First-principles data

According to rMGGAC, a (110) film of RuB2 (about 7 Å thick) has a computed band gap of 0.00 eV.